Al₃B₂As₅ [#119] / PBEsol / hole mass (harmonic mean over directions): 0.256 m_e
LiInGeSe₄ [#82] / PBEsol / hole mass (harmonic mean over directions): 0.370 m_e
NiTa2Cl12 [P-1], -2.4% uniaxial strain along [100] / HSE06 (remark: doubtful) / hole mass (harmonic mean over directions): 1.488 m_e
C4Cl4S3 [P-1] / r2SCAN+D3(BJ) (remark: doubtful) / hole mass (harmonic mean over directions): 3.841 m_e
GeBi₂Sb₂S₇ [#156] / r2SCAN+rVV10 (remark: doubtful) / hole mass (harmonic mean over directions): 0.739 m_e
Ge₃TeSeS₄, atomically thin sheet / rSCAN / hole mass (harmonic mean over directions): 0.402 m_e
C₈H₈OSe₂ [#2] / r2SCAN+D3(BJ) / hole mass (harmonic mean over directions): 2.232 m_e
ZnAl₄P₄S [#160] / PBEsol / hole mass (harmonic mean over directions): 0.435 m_e
GdCuSTe [R-3m] / PBEsol / hole mass (harmonic mean over directions): 0.555 m_e / largest spin moment on one atom: 6.749 μB
CsKSn₂As₂ [#156] / LDA / hole mass (harmonic mean over directions): 0.263 m_e
C₂₆H₁₀F₄S₄ [#14], at p = 1 GPa / GAM (remark: doubtful) / hole mass (harmonic mean over directions): 4.728 m_e
C2H4N2NiSe4 [P21/c] / LDA+U / hole mass (harmonic mean over directions): 1.540 m_e
Rb₃SbF₆ [#146], (0001) biaxial strain, ε∥ = +2%, ε⊥ = 0 / HSE06 (remark: doubtful) / hole mass (harmonic mean over directions): 6.828 m_e
BaMnWO6 [P312] / vdW-DF-C09 / hole mass (harmonic mean over directions): 1.709 m_e / largest spin moment on one atom: 2.695 μB
Zr₂HfSn₂Se₁₀ [#156] / r2SCAN+rVV10 / hole mass (harmonic mean over directions): 0.312 m_e
Ga₅Al₃Te₃Se₅ [#156], at p = 2 GPa / r2SCAN+D3(BJ) (remark: doubtful: two programs disagree under rev-vdW-DF2) / hole mass (harmonic mean over directions): 0.307 m_e
C₂H₇N₃Se₂ [#2] / vdW-DF2 (remark: doubtful) / hole mass (harmonic mean over directions): 2.658 m_e
Sc₄SSeTe₄ [#8] / rVV10 / hole mass (harmonic mean over directions): 0.280 m_e
BaPb2Ta2O8 [R3m] / r2SCAN / hole mass (harmonic mean over directions): 1.228 m_e
TlMnF3 [Pm-3m] / EV93 (remark: doubtful) / hole mass (harmonic mean over directions): 3.408 m_e
C₁₀H₈N₂ [#14], +3% strain along [001], no Poisson relaxation / rSCAN (remark: doubtful) / hole mass (harmonic mean over directions): 4.360 m_e
CsCu₂P [#141], at p = 0.5 GPa / AK13 (remark: doubtful) / hole mass (harmonic mean over directions): 1.248 m_e
SnGeO₃ [#148], -1% [112̄0] uniaxial strain / rev-vdW-DF2 / hole mass (harmonic mean over directions): 0.580 m_e / energy relative to the unstrained cell: 0.785 meV/atom / uniaxial stress, positive in tension: -1.578 GPa
ordered AlSe₀.₂₅S₀.₇₅ [#8] / MGGAC / hole mass (harmonic mean over directions): 0.652 m_e